We ran PET-OMat-S (machine-learned potential) on Hf3Si3N8 (P-6, no. 174) and found that its incompressibility is 153 GPa.